DFT results

indium gallium zinc oxide (ZnInGaO₄) (R3m), substitutional Mn on the Ga site (Mn(Ga)) / the study of a defect (r2SCAN, along one configuration coordinate) / full width at half height of the defect luminescence band at 300 K: 0.67 eV / defect electron-phonon coupling strength (Huang-Rhys S): 13.1
GeSe₃Tl₂ (P1̄) / r2SCAN+rVV10 / net magnetic moment μ: 0.0 μ_B/atom